First-principles data

As2CoNiO6 (P4mm, No. 99)
functional: DFT-PBE
remark: doubtful: it includes the strain energy of another functional's geometry
formation energy: -0.73 eV per atom